Computed values

When NbSe2 (P63/mmc) is measured, the bulk modulus is 41 GPa. rev-vdW-DF2 predicts that cubic NbSe₂ (niobium diselenide) in #205 has a bulk modulus B of 103 GPa.

DFT-PBEsol predicts that KTlInF7 in Immm (Imm2 order with 100% unlike pairs) has an electron effective mass m* of 0.46 m_0.